Relaxed structures from a DFT study of interstitial O near the interface of Al2O3 on Al0.25Ga0.75N(0001)

They can include metastable forms and reference structures, such as a clean host or a free molecule. Learned potentials proposed many of the starting structures, and made any amorphous part.

A periodic cell (Al71Ga56H4N75O80), relaxed in r2SCAN:
286
Lattice="11.4785 0 0 -0.4415 11.47 0 -0.3357 -0.4538 23.5157" pbc="T T T"
N 3.489 0.888 0.017
N 5.575 3.18 0.04
N 8.717 2.402 0.147
N 2.526 4.003 0.123
N 10.943 4.798 0.109
N 7.837 5.499 0.063
N 0.798 10.093 0.059
N 0.353 1.687 0.194
N 4.707 6.295 0.2
N 6.916 8.598 0.185
N 6.533 0.169 0.315
N 1.731 7.087 0.275
N 10.035 7.849 0.323
N 3.946 9.333 0.256
N 9.111 10.926 0.328
Al 5.171 1.463 0.727
Ga 2.178 2.182 0.722
Ga 10.47 3.011 0.743
Ga 7.344 3.724 0.684
Ga 4.32 4.468 0.763
Ga 1.214 5.26 0.798
Ga 9.565 6.005 0.804
Ga 6.535 6.768 0.778
Al 3.482 7.578 0.843
Ga 0.349 8.357 0.849
Ga 2.561 10.627 0.759
Ga 10.953 11.344 0.803
Al 8.28 0.725 0.878
Ga 8.662 9.097 0.899
Al 5.662 9.843 0.86
N 5.167 1.403 2.672
N 2.149 2.179 2.698
N 10.511 2.979 2.697
N 7.396 3.738 2.682
N 4.312 4.503 2.721
N 6.518 6.812 2.732
N 3.392 7.571 2.73
N 5.655 9.904 2.746
N 2.546 10.68 2.721
N 10.944 11.382 2.746
N 8.236 0.693 2.756
N 1.233 5.317 2.75
N 9.607 6.026 2.758
N 0.387 8.319 2.79
N 8.719 9.103 2.815
Al 6.5 0.194 3.338
Al 3.439 0.943 3.335
Ga 0.36 1.709 3.348
Ga 8.731 2.486 3.348
Ga 5.636 3.207 3.31
Ga 2.543 3.99 3.331
Ga 4.748 6.297 3.346
Ga 3.864 9.376 3.346
Ga 10.944 4.757 3.37
Ga 7.827 5.515 3.351
Al 1.676 7.058 3.368
Ga 10.063 7.819 3.378
Ga 6.946 8.593 3.404
Ga 0.803 10.128 3.395
Ga 9.16 10.904 3.391
N 6.523 0.192 5.238
N 3.404 0.914 5.255
N 0.31 1.737 5.307
N 8.784 2.491 5.307
N 5.648 3.236 5.266
N 2.542 4 5.283
N 10.924 4.721 5.33
N 7.809 5.566 5.304
N 4.795 6.336 5.303
N 1.66 7.056 5.265
N 10.029 7.858 5.329
N 3.834 9.405 5.298
N 0.824 10.145 5.343
N 9.173 10.857 5.346
N 6.985 8.584 5.355
Ga 8.285 0.697 5.925
Ga 5.184 1.454 5.885
Ga 2.094 2.22 5.928
Al 10.504 2.974 5.941
Ga 7.42 3.754 5.905
Ga 4.321 4.526 5.874
Ga 1.217 5.276 5.935
Ga 9.605 6.043 5.909
Al 6.53 6.828 5.903
Ga 3.424 7.598 5.908
Ga 0.342 8.345 5.931
Al 8.73 9.107 5.93
Ga 5.626 9.886 5.918
Al 2.548 10.648 5.925
Ga 11.39 -0.064 5.964
N 5.178 1.482 7.831
N 4.278 4.523 7.813
N 9.622 6.035 7.849
N 6.539 6.839 7.791
N 8.748 9.126 7.828
N 2.563 10.627 7.839
N -0.05 -0.029 7.928
N 8.288 0.727 7.887
N 2.061 2.27 7.902
N 10.505 2.924 7.854
N 7.456 3.728 7.855
N 1.245 5.257 7.907
N 3.428 7.642 7.859
N 0.34 8.339 7.879
N 5.571 9.899 7.87
Ga 3.405 0.952 8.443
Ga 5.647 3.275 8.422
Ga 4.764 6.324 8.396
Ga 6.956 8.651 8.448
Ga 6.499 0.216 8.497
Al 0.344 1.715 8.537
Al 8.756 2.472 8.458
Al 2.577 4.019 8.459
Ga 10.907 4.742 8.494
Ga 7.847 5.553 8.456
Ga 1.673 7.079 8.495
Ga 10.048 7.815 8.497
Al 3.846 9.389 8.488
Ga 9.199 10.909 8.509
Ga 0.804 10.108 8.553
N 8.79 2.491 10.344
N 4.796 6.301 10.313
N 3.478 1.333 10.355
N 5.676 3.376 10.352
N 2.656 4.118 10.363
N 7.83 5.589 10.403
N 10.022 7.772 10.443
N 6.923 8.747 10.385
N 3.839 9.366 10.38
N 6.451 0.23 10.461
N 0.328 1.71 10.493
N 10.874 4.721 10.47
N 1.678 7.075 10.471
N 0.801 10.002 10.513
N 9.225 10.914 10.46
Ga 7.455 3.78 10.92
Ga 1.217 5.268 10.882
Ga 6.514 6.905 10.947
Ga 5.254 1.638 11.025
Al 10.468 2.951 11.046
Al 4.41 4.604 10.977
Ga 3.508 7.547 10.971
Ga 8.733 9.14 11.011
Al 5.555 9.939 11.019
Ga 8.285 0.708 11.062
Ga 2.049 2.411 11.053
Ga 0.273 8.234 11.142
Ga -0.038 -0.165 11.209
Ga 9.539 6.03 11.176
Al 2.459 10.209 11.352
O 3.242 0.427 11.493
H 8.274 0.73 12.595
O 4.757 4.784 12.742
O 1.153 5.04 12.709
O 6.587 7.346 12.722
O 4.835 2.081 12.827
O 7.385 3.423 12.754
O 3.866 7.46 12.783
O 9.05 8.952 12.83
O 5.276 9.909 12.753
O 10.429 2.993 12.871
O 1.908 2.528 12.971
O 9.003 6.106 13.012
O 0.197 7.867 13.039
O -0.281 10.724 13.015
O 2.469 10.238 13.132
Al 5.738 3.431 13.629
Al 8.14 7.635 13.557
Al 0.529 3.61 13.674
Al 5.314 8.289 13.71
Al 8.787 2.855 13.759
Al 3.987 6.022 13.809
Al 0.84 6.399 13.795
Al 3.376 2.151 13.898
Al 4.081 10.691 13.903
Al 10.542 9.153 13.979
Al 1.133 11.021 14.206
O 8.727 1.27 14.615
O -0.35 5.359 14.605
O 2.405 6.162 14.666
O 5.574 0.372 14.819
O 3.172 0.597 14.816
O 4.169 3.52 14.825
Al 9.343 5.702 14.798
O 6.97 8.538 14.762
O 5.11 6.74 14.924
O 4.309 9.271 14.938
O 9.602 7.594 14.998
O 0.503 0.739 15.105
O 6.73 2.903 15.074
O 9.064 3.947 15.073
O 9.46 10.18 15.132
O 0.663 9.557 15.162
Al 10.205 0.424 15.253
Al 7.075 1.07 15.421
O 0.842 3.34 15.404
O 7.533 5.835 15.525
Al 7.992 9.532 15.857
Al 6.505 7.212 16.016
Al 7.519 4.124 16.189
Al 4.572 0.74 16.346
Al -0.12 4.731 16.34
Al 2.361 6.332 16.435
O 7.27 11.004 16.422
Al 0.565 1.916 16.556
Al 4.354 3.841 16.568
Al 4.035 9.008 16.61
O 10.322 1.279 16.771
O 9.75 5.689 16.835
O 2.515 8.081 16.761
Al 0.967 9.06 16.805
O 0.743 6.129 16.895
Al 9.631 7.466 16.928
O 6.176 1.353 17.034
O 7.975 8.156 16.994
O 3.805 2.23 17.088
O 5.933 4.4 17.218
O 5.315 7.911 17.244
O 3.273 5.086 17.289
O 10.786 8.759 17.341
O 3.955 10.665 17.306
O -0.201 3.402 17.561
O 8.496 3.694 17.679
Al 7.171 0.295 17.938
O 1.524 1.315 18
Al 9.625 2.378 17.951
O 1.565 9.792 18.37
Al 9.075 5.24 18.573
O 8.497 1.107 18.654
Al 3.242 2.211 18.775
O 9.71 7.101 18.895
Al 5.883 4.528 19.039
Al 5.071 7.566 18.965
Al 10.263 9.197 19.009
Al 1.52 -0.098 19.108
O 5.9 10.715 19.094
O 2.101 3.578 19.206
Al 2.926 5.201 19.245
O 8.673 10.021 19.217
Al 4.087 10.574 19.226
O -0.634 10.912 19.195
Al 0.278 3.357 19.344
O 4.646 5.903 19.309
O 3.748 8.73 19.258
O 1.69 6.55 19.366
O 3.396 0.521 19.477
O 10.567 2.049 19.485
O 4.772 3.176 19.506
O 10.64 4.831 19.512
Al 1.95 8.354 19.532
Al 9.847 0.386 19.571
O 7.514 5.116 19.573
Al -0.182 6.564 19.702
Al 7.099 9.606 19.73
O 6.499 8.009 19.815
O 0.122 8.417 19.966
O 1.582 -0.351 21.024
O 6.7 1.983 21.211
O 0.542 3.517 21.224
O 3.036 5.028 21.174
O 3.985 10.527 21.195
O 9.285 0.525 21.294
O 2.052 8.583 21.349
O 3.401 2.2 21.437
Al 5.212 2.843 21.407
O 5.78 4.663 21.42
O 8.921 3.761 21.468
Al 7.576 5.041 21.51
O 10.816 6.283 21.466
O 7.221 9.679 21.501
Al 3.18 0.375 21.552
O 8.01 6.837 21.605
O 4.815 7.552 21.591
O 10.009 9.193 21.61
Al 0.472 9.511 21.629
Al 10.583 4.459 21.706
Al 8.319 2.033 21.766
Al 2.233 3.547 21.759
Al 4.46 5.804 21.848
Al 6.619 7.99 21.758
Al 3.67 8.92 21.909
Al 9.621 7.454 22.011
Al 8.737 10.393 22.027
H 0.014 1.211 22.687
H 6.225 -0.303 22.805
H 1.359 6.655 22.769

A periodic cell (Al71Ga56H4N75O80), relaxed in r2SCAN:
286
Lattice="11.4785 0 0 -0.4415 11.47 0 -0.3357 -0.4538 23.5157" pbc="T T T"
N 3.491 0.888 0.014
N 5.578 3.179 0.035
N 8.722 2.398 0.146
N 2.527 3.999 0.12
N 10.95 4.796 0.104
N 7.844 5.495 0.059
N 0.8 10.095 0.055
N 0.357 1.683 0.19
N 4.713 6.291 0.186
N 6.921 8.595 0.179
N 3.947 9.334 0.246
N 6.535 0.166 0.311
N 1.737 7.082 0.267
N 10.043 7.844 0.318
N 9.112 10.923 0.323
Al 5.174 1.459 0.723
Ga 2.182 2.179 0.72
Ga 10.476 3.007 0.739
Ga 7.349 3.719 0.681
Ga 4.322 4.467 0.757
Ga 1.22 5.256 0.797
Ga 9.573 6 0.8
Ga 6.539 6.763 0.769
Al 3.489 7.574 0.832
Ga 0.357 8.354 0.841
Ga 2.564 10.625 0.754
Ga 10.955 11.34 0.798
Al 8.283 0.72 0.876
Ga 8.668 9.091 0.89
Al 5.665 9.838 0.853
N 5.174 1.389 2.67
N 2.157 2.166 2.696
N 10.518 2.967 2.694
N 7.398 3.721 2.681
N 4.318 4.487 2.719
N 1.242 5.303 2.749
N 6.525 6.793 2.725
N 3.401 7.556 2.721
N 5.664 9.889 2.74
N 2.555 10.667 2.716
N 10.953 11.368 2.741
N 8.242 0.678 2.755
N 9.614 6.009 2.754
N 0.398 8.303 2.783
N 8.729 9.085 2.806
Al 6.505 0.179 3.337
Al 3.446 0.929 3.333
Ga 0.368 1.695 3.343
Ga 8.738 2.472 3.343
Ga 5.639 3.189 3.316
Ga 2.55 3.974 3.334
Ga 7.835 5.497 3.347
Ga 4.755 6.28 3.343
Ga 3.872 9.36 3.338
Ga 10.953 4.743 3.37
Al 1.687 7.042 3.365
Ga 10.075 7.801 3.371
Ga 6.956 8.572 3.392
Ga 0.814 10.111 3.388
Ga 9.169 10.884 3.38
N 6.53 0.168 5.242
N 3.413 0.891 5.254
N 0.321 1.716 5.301
N 8.792 2.469 5.302
N 5.648 3.202 5.279
N 2.55 3.974 5.287
N 10.937 4.699 5.33
N 7.82 5.53 5.302
N 4.803 6.308 5.302
N 1.675 7.031 5.264
N 10.048 7.826 5.323
N 7.002 8.546 5.342
N 3.849 9.381 5.289
N 0.843 10.118 5.335
N 9.188 10.824 5.333
Ga -0.07 -0.091 5.944
Ga 8.306 0.668 5.904
Ga 5.183 1.418 5.904
Ga 2.104 2.191 5.934
Al 10.513 2.952 5.933
Ga 7.421 3.721 5.909
Ga 4.325 4.502 5.884
Ga 1.231 5.253 5.941
Ga 9.614 6.015 5.911
Al 6.542 6.792 5.899
Ga 3.438 7.577 5.908
Ga 0.358 8.32 5.93
Al 8.746 9.07 5.917
Ga 5.646 9.846 5.902
Al 2.566 10.624 5.924
N 10.507 2.899 7.842
N 4.277 4.489 7.827
N 6.553 6.782 7.783
N 8.773 9.072 7.812
N 5.611 9.844 7.847
N 2.596 10.602 7.829
N -0.023 -0.061 7.9
N 8.324 0.684 7.86
N 5.171 1.424 7.877
N 2.062 2.233 7.912
N 7.442 3.676 7.866
N 1.263 5.228 7.918
N 9.628 5.996 7.855
N 3.449 7.624 7.86
N 0.365 8.31 7.88
Ga 6.536 0.165 8.439
Al 8.762 2.432 8.445
Ga 5.63 3.225 8.435
Ga 4.774 6.301 8.402
Ga 6.987 8.582 8.444
Ga 3.384 0.924 8.515
Al 0.334 1.683 8.523
Al 2.577 3.973 8.475
Ga 10.923 4.712 8.495
Ga 7.854 5.498 8.466
Ga 1.701 7.054 8.505
Ga 10.08 7.773 8.502
Al 3.886 9.37 8.483
Ga 0.84 10.084 8.535
Ga 9.237 10.851 8.467
N 8.792 2.454 10.328
N 4.784 6.304 10.314
N 6.84 -0.048 10.355
N 5.58 3.3 10.372
N 2.652 3.996 10.393
N 7.836 5.473 10.415
N 6.994 8.589 10.377
N 3.908 9.42 10.386
N 9.338 10.803 10.402
N 3.251 0.93 10.479
N 0.262 1.677 10.473
N 10.901 4.69 10.467
N 1.723 7.04 10.478
N 10.102 7.722 10.451
N 0.92 10.028 10.503
Ga 7.401 3.662 10.92
Ga 1.244 5.227 10.894
Ga 8.501 0.639 11.04
Al 10.454 2.943 11.032
Al 4.379 4.623 10.973
Ga 6.537 6.796 10.974
Ga 3.519 7.597 11.017
Ga 8.785 9.06 10.986
Al 5.673 9.812 11.024
Ga 1.987 2.275 11.075
Ga 0.369 8.255 11.145
Al 2.607 10.615 11.137
Ga 0.012 -0.208 11.164
Ga 4.807 1.767 11.172
Ga 9.558 5.981 11.173
O 5.911 0.364 11.449
H 8.518 0.669 12.569
O 4.788 4.801 12.708
O 1.155 5.048 12.726
O 7.304 3.32 12.756
O 6.626 7.205 12.754
O 3.844 7.351 12.821
O 9.074 8.938 12.819
O 5.425 9.662 12.752
O 10.371 3.013 12.857
O 2.677 10.803 12.942
O 4.544 2.202 12.972
O 1.767 2.495 12.982
O 9.047 6.076 13.011
O -0.196 10.73 12.973
O 0.238 7.906 13.061
Al 5.664 3.46 13.624
Al 8.176 7.609 13.558
Al 8.749 2.837 13.721
Al 0.443 3.642 13.684
Al 5.319 8.116 13.718
Al 0.817 6.408 13.808
Al 4.291 10.602 13.755
Al 3.935 5.884 13.899
Al 10.586 9.222 13.928
Al 3.151 2.373 14.098
Al 1.597 -0.247 14.204
O 8.614 1.284 14.616
O -0.366 5.308 14.604
O 2.345 6.204 14.717
O 5.472 0.377 14.76
O 4.004 3.857 14.849
Al 9.321 5.671 14.818
O 6.972 8.486 14.76
O 4.264 9.233 14.865
O 0.361 0.83 15.013
O 8.979 3.916 15.049
O 5.091 6.682 14.961
O 9.614 7.573 14.993
O 2.966 0.877 15.07
O 6.549 2.942 15.115
O 0.769 9.718 15.14
O 9.454 10.188 15.094
Al 10.106 0.447 15.252
Al 6.967 1.076 15.399
O 0.904 3.36 15.399
O 7.525 5.829 15.532
Al 7.987 9.513 15.828
Al 6.507 7.199 16.037
Al 7.46 4.128 16.191
Al 4.435 0.778 16.309
Al -0.107 4.741 16.354
O 7.229 10.985 16.37
Al 0.537 1.918 16.524
Al 2.311 6.392 16.475
Al 4.335 3.973 16.607
Al 4.021 9.031 16.554
O 10.28 1.274 16.774
O 9.738 5.67 16.809
O 2.488 8.133 16.764
Al 0.986 9.174 16.786
O 0.697 6.157 16.93
Al 9.661 7.465 16.905
O 6.103 1.309 17.001
O 7.993 8.157 16.989
O 3.825 2.35 17.098
O 5.3 7.944 17.229
O 5.92 4.483 17.263
O 10.805 8.796 17.293
O 3.906 10.677 17.264
O 3.246 5.185 17.352
O -0.224 3.395 17.534
O 8.461 3.697 17.668
Al 7.133 0.274 17.894
Al 9.581 2.378 17.941
O 1.502 1.329 17.964
O 1.561 9.839 18.384
O 8.453 1.093 18.629
Al 9.071 5.243 18.552
Al 3.274 2.263 18.783
O 9.726 7.111 18.847
Al 5.054 7.591 18.953
Al 10.267 9.219 18.967
Al 1.504 -0.054 19.103
Al 5.884 4.565 19.09
O 5.874 10.699 19.061
O 2.093 3.596 19.204
O 8.666 10.022 19.203
Al 4.055 10.586 19.19
O -0.648 10.936 19.178
Al 0.264 3.352 19.323
Al 2.908 5.235 19.265
O 3.73 8.744 19.258
O 4.639 5.934 19.357
O 1.679 6.577 19.376
O 3.39 0.557 19.451
O 10.526 2.062 19.469
O 4.781 3.198 19.529
O 10.641 4.837 19.485
Al 1.933 8.383 19.524
Al 9.817 0.389 19.55
O 7.532 5.132 19.583
Al -0.186 6.575 19.679
Al 7.088 9.613 19.714
O 6.49 8.014 19.804
O 0.105 8.438 19.946
O 1.57 -0.321 21.018
O 6.704 1.989 21.215
O 0.534 3.509 21.211
O 3.023 5.039 21.182
O 3.968 10.546 21.177
O 9.276 0.527 21.281
O 2.037 8.606 21.343
O 3.4 2.208 21.436
Al 5.217 2.847 21.418
O 5.79 4.675 21.409
O 10.81 6.285 21.445
Al 3.174 0.388 21.548
O 8.927 3.764 21.468
Al 7.589 5.049 21.514
O 7.214 9.687 21.488
O 8.012 6.849 21.603
O 4.812 7.571 21.594
O 10.008 9.201 21.615
Al 0.461 9.531 21.621
Al 10.586 4.461 21.701
Al 6.617 7.998 21.748
Al 8.323 2.037 21.764
Al 2.225 3.55 21.753
Al 4.461 5.819 21.827
Al 3.662 8.937 21.895
Al 9.625 7.46 22.006
Al 8.732 10.397 22.019
H 0.02 1.207 22.684
H 6.229 -0.304 22.8
H 1.365 6.648 22.761

A periodic cell (Al71Ga56H4N75O80, charge +1, net moment 1 μB), relaxed in r2SCAN:
286
Lattice="11.4785 0 0 -0.4415 11.47 0 -0.3357 -0.4538 23.5157" pbc="T T T"
N 3.491 0.884 0.015
N 5.579 3.174 0.033
N 8.722 2.396 0.149
N 2.529 3.996 0.117
N 10.946 4.792 0.109
N 7.845 5.492 0.064
N 0.801 10.091 0.061
N 0.355 1.68 0.192
N 4.712 6.288 0.202
N 6.92 8.592 0.187
N 6.536 0.16 0.317
N 1.735 7.078 0.275
N 10.038 7.842 0.326
N 3.946 9.327 0.258
N 9.113 10.919 0.331
Al 5.176 1.455 0.72
Ga 2.179 2.176 0.714
Ga 10.474 3.003 0.741
Ga 7.35 3.716 0.681
Ga 4.322 4.458 0.755
Ga 1.218 5.248 0.791
Ga 9.571 5.998 0.804
Ga 6.543 6.76 0.77
Al 3.486 7.57 0.841
Ga 0.352 8.351 0.84
Ga 2.564 10.622 0.757
Ga 10.954 11.338 0.801
Al 8.283 0.717 0.877
Ga 8.667 9.091 0.896
Al 5.664 9.833 0.859
N 5.171 1.385 2.666
N 2.151 2.159 2.693
N 10.513 2.96 2.699
N 7.397 3.719 2.685
N 4.315 4.474 2.715
N 1.235 5.29 2.744
N 6.528 6.79 2.725
N 3.396 7.55 2.735
N 2.552 10.661 2.726
N 10.946 11.366 2.747
N 8.24 0.676 2.758
N 9.611 6.007 2.761
N 0.389 8.302 2.781
N 8.725 9.086 2.815
N 5.658 9.885 2.752
Al 6.503 0.181 3.328
Al 3.444 0.929 3.324
Ga 0.364 1.691 3.344
Ga 8.735 2.468 3.345
Ga 5.64 3.182 3.309
Ga 2.545 3.966 3.326
Ga 7.833 5.493 3.348
Ga 4.761 6.263 3.32
Al 1.668 7.031 3.345
Ga 3.867 9.356 3.34
Ga 10.947 4.736 3.366
Ga 10.068 7.8 3.372
Ga 6.956 8.567 3.39
Ga 0.802 10.107 3.381
Ga 9.163 10.886 3.387
N 6.527 0.175 5.233
N 3.41 0.892 5.247
N 1.639 7.013 5.239
N 0.316 1.71 5.309
N 8.785 2.465 5.311
N 5.651 3.193 5.275
N 2.544 3.963 5.285
N 10.922 4.691 5.331
N 7.815 5.533 5.308
N 4.814 6.279 5.277
N 10.037 7.829 5.331
N 6.999 8.546 5.347
N 3.842 9.367 5.321
N 0.823 10.116 5.334
N 9.174 10.829 5.348
Ga 3.418 7.508 5.817
Ga 8.291 0.674 5.92
Ga 5.18 1.415 5.9
Ga 2.099 2.182 5.935
Al 10.506 2.945 5.936
Ga 7.419 3.724 5.906
Ga 4.324 4.48 5.868
Ga 1.215 5.233 5.926
Ga 9.609 6.015 5.908
Al 6.536 6.792 5.894
Ga 0.348 8.317 5.921
Al 8.741 9.075 5.924
Ga 5.665 9.864 5.87
Al 2.54 10.636 5.89
Ga -0.087 -0.091 5.954
N 3.415 7.512 7.75
N 4.277 4.46 7.814
N 6.536 6.805 7.793
N 8.757 9.088 7.83
N 5.607 9.871 7.839
N 2.579 10.599 7.809
N -0.04 -0.064 7.924
N 8.293 0.698 7.888
N 5.169 1.423 7.864
N 2.066 2.211 7.921
N 10.504 2.89 7.851
N 7.445 3.695 7.866
N 1.244 5.199 7.907
N 9.622 6.007 7.857
N 0.36 8.311 7.883
Al 3.863 9.28 8.137
Ga 5.641 3.219 8.43
Ga 4.765 6.257 8.375
Ga 6.967 8.613 8.436
Ga 6.515 0.186 8.51
Ga 3.405 0.916 8.518
Al 0.337 1.682 8.537
Al 8.757 2.447 8.452
Al 2.575 3.958 8.462
Ga 10.902 4.705 8.489
Ga 7.846 5.519 8.46
Ga 1.671 7.018 8.465
Ga 10.068 7.785 8.498
Ga 0.829 10.086 8.534
Ga 9.207 10.877 8.488
N 3.763 8.896 9.986
N 8.796 2.498 10.337
N 4.805 6.205 10.305
N 5.627 3.262 10.369
N 2.651 4.009 10.379
N 7.818 5.553 10.414
N 6.93 8.726 10.388
N 9.237 10.882 10.439
N 6.54 0.284 10.497
N 3.353 0.991 10.506
N 0.304 1.69 10.498
N 10.858 4.693 10.467
N 1.643 6.984 10.457
N 10.08 7.765 10.452
N 0.906 10.055 10.521
O 3.995 10.045 10.695
Ga 7.417 3.73 10.92
Ga 1.194 5.175 10.885
Al 4.4 4.516 10.981
Ga 6.505 6.866 10.966
Ga 3.433 7.307 11.019
Ga 8.783 9.106 11.003
Ga 8.36 0.744 11.067
Ga 5.139 1.545 11.06
Ga 2.061 2.302 11.083
Al 10.462 2.942 11.053
Al 5.836 10.05 11.141
Ga -0.063 -0.169 11.196
Ga 9.544 6.014 11.178
Ga 0.354 8.261 11.159
Al 2.428 10.836 11.26
H 8.438 0.709 12.601
O 4.755 4.773 12.733
O 1.168 5.013 12.719
O 6.615 7.347 12.726
O 7.337 3.358 12.752
O 3.88 7.462 12.779
O 9.079 8.969 12.827
O 5.428 9.917 12.819
O 4.722 2.053 12.876
O 10.406 2.99 12.875
O 1.862 2.462 13
O 9.017 6.109 13.008
O -0.212 10.742 12.99
O 2.602 10.85 13.009
O 0.253 7.892 13.055
Al 5.696 3.409 13.639
Al 8.178 7.647 13.571
Al 0.496 3.6 13.695
Al 5.349 8.262 13.733
Al 8.764 2.849 13.753
Al 3.992 5.997 13.834
Al 0.836 6.384 13.799
Al 4.204 10.719 13.881
Al 3.299 2.222 14.026
Al 10.586 9.21 13.968
Al 1.57 -0.26 14.255
O 8.659 1.286 14.636
O -0.36 5.331 14.589
O 2.406 6.185 14.664
O 5.513 0.424 14.848
O 4.131 3.625 14.846
Al 9.338 5.696 14.808
O 6.978 8.549 14.769
O 5.119 6.76 14.919
O 4.247 9.28 14.882
O 9.62 7.602 14.986
O 0.393 0.835 15.062
O 3.045 0.78 15.071
O 6.663 2.928 15.104
O 9.023 3.945 15.059
O 0.742 9.682 15.142
O 9.466 10.203 15.121
Al 10.132 0.459 15.288
O 0.878 3.368 15.419
Al 7.023 1.103 15.464
O 7.532 5.852 15.517
Al 8 9.549 15.865
Al 6.524 7.227 16.035
Al 7.496 4.146 16.194
Al -0.11 4.749 16.345
Al 4.483 0.789 16.391
Al 2.346 6.377 16.436
O 7.255 11.018 16.423
Al 0.545 1.943 16.569
Al 4.348 3.909 16.603
Al 4.03 9.039 16.584
O 2.509 8.122 16.74
O 10.294 1.292 16.804
O 9.747 5.691 16.811
Al 0.986 9.134 16.792
O 0.72 6.18 16.858
Al 9.663 7.475 16.917
O 7.995 8.163 16.987
O 6.139 1.354 17.063
O 3.818 2.316 17.151
O 5.931 4.46 17.241
O 5.312 7.945 17.228
O 3.258 5.15 17.305
O 10.801 8.798 17.305
O 3.944 10.677 17.303
O -0.209 3.421 17.559
O 8.482 3.714 17.676
Al 7.153 0.302 17.954
O 1.504 1.331 17.994
Al 9.597 2.397 17.974
O 1.567 9.822 18.374
Al 9.078 5.257 18.567
O 8.474 1.121 18.673
Al 3.284 2.258 18.838
O 9.727 7.118 18.86
Al 5.066 7.586 18.955
Al 10.272 9.222 18.983
Al 1.516 -0.068 19.108
Al 5.892 4.559 19.071
O 5.892 10.708 19.097
O 2.105 3.604 19.217
O 8.673 10.028 19.202
Al 4.077 10.579 19.227
O -0.637 10.932 19.19
Al 0.278 3.367 19.343
Al 2.917 5.237 19.256
O 4.644 5.926 19.322
O 3.739 8.737 19.255
O 1.678 6.573 19.353
O 3.399 0.54 19.472
O 10.552 2.071 19.492
O 4.797 3.197 19.539
O 10.642 4.848 19.501
Al 1.941 8.376 19.529
Al 9.842 0.399 19.571
O 7.53 5.136 19.581
Al -0.184 6.581 19.7
Al 7.103 9.608 19.728
O 6.498 8.012 19.807
O 0.115 8.437 19.954
O 1.579 -0.337 21.023
O 6.708 1.984 21.218
O 0.541 3.526 21.221
O 3.031 5.049 21.18
O 3.977 10.532 21.193
O 9.291 0.526 21.296
O 2.045 8.591 21.348
O 3.399 2.208 21.424
Al 5.226 2.849 21.423
O 5.79 4.678 21.421
O 8.926 3.764 21.469
Al 7.587 5.048 21.516
O 10.815 6.291 21.461
O 7.226 9.679 21.499
Al 3.178 0.381 21.552
O 8.014 6.844 21.608
O 4.817 7.563 21.596
O 10.013 9.198 21.618
Al 0.468 9.522 21.627
Al 10.584 4.464 21.707
Al 8.327 2.035 21.766
Al 2.233 3.558 21.751
Al 4.464 5.815 21.846
Al 6.62 7.993 21.755
Al 3.666 8.924 21.908
Al 9.623 7.46 22.015
Al 8.74 10.395 22.028
H 0.013 1.202 22.686
H 6.232 -0.314 22.806
H 1.368 6.647 22.769
